Compound & Case & Functional & Remark & Initial-state Ga 1s core-level shift (CLS) from the mean Ga binding energy in the defect-free film [eV] & Initial-state Ga 1s core-level binding energy shift relative to the same atom in the defect-free structure [eV] \\
\hline
amorphous gallium zinc oxide with an atomic Ga:Zn ratio of 5:1 & Ga atom (bonded to 5 O; 3.55 Å from the defect) at interstitial H (charge -1; as H on metal; nearest metals Ga at 1.5 Å, Ga at 2.7 Å, Ga at 2.8 Å, Ga at 3.2 Å and Zn at 3.4 Å) & r²SCAN & not checked against measurements; a learned potential made the glass; usually not the lowest form at this charge; without the cell's charged background, about 0.2 eV higher per unit of positive charge; with the core hole its sign may differ & 0.19 & -0.05 \\